DFT results

Si3CO8 [P1] by N12 (remark: doubtful: it includes the strain energy of another functional's geometry) => excess enthalpy over a mechanical mixture of P1 SiO2 and P1 CO2 46.10 meV atom⁻¹